{"compound": "clean (100) facet of ZrN", "system": "ordered monolayer of the thiol C8H18S (R-SH → RS* + ½ H2, R = octyl), grafting density 4.77 molecules/nm², 1 per simulation cell", "method": "rev-vdW-DF2", "tail gauche bond count [per cell]": 0, "mean number of surface anchoring bonds [per molecule]": 2, "mean bonding distance between sulfur in the molecule and zirconium in the surface [Å]": 2.73}
{"compound": "a-Ga-Zn-O (cation ratio Ga:Zn = 1:1)", "system": "O atom (bonded to 1 Ga and 2 Zn; 3.26 Å from the defect) at an O vacancy with one H 3.9 Å away (charge -1; as H on metal; the missing O was bonded to 3 Ga; the metals nearest to the vacant site are Ga at 1.3 Å, Ga at 1.5 Å, Zn at 1.8 Å, Zn at 3.2 Å and Zn at 3.3 Å)", "method": "r2SCAN", "remark": "such values missed their lab check; a learned potential made the glass; metals trap two of the electrons", "¹⁷O NMR quadrupolar coupling parameter C_Q [MHz]": 5.62, "quadrupole asymmetry parameter η": 0.07}
{"compound": "GaN", "system": "Be–Mn defect pair (Be_Ga–Mn_Ga), charge-state-specific ground-state geometry", "method": "r2SCAN", "remark": "not checked against measurements", "min eig(P_ij), elastic dipole tensor, q = +1, E_F − E_VBM = 0 (positive for expansion) [eV]": -10.0, "intermediate principal value of the force dipole tensor (elastic dipole, positive for dilation of the crystal) in the +1 charge state, E_F at the valence band top [eV]": -9.1, "maximum eigenvalue of the elastic dipole tensor P_ij for q = +1 and E_F = E_VBM (positive = expansive) [eV]": -7.0}
{"compound": "GaP", "system": "Zr incorporated on the Ga sublattice (Zr_Ga), spin state with total moment 0 μB for defect charge +1 and 1 μB for defect charge 0", "method": "HISS", "remark": "this method missed its lab check", "(+/0) level relative to the valence band maximum [eV]": 1.43, "(+/0) level's depth below the conduction band minimum [eV]": 1.11}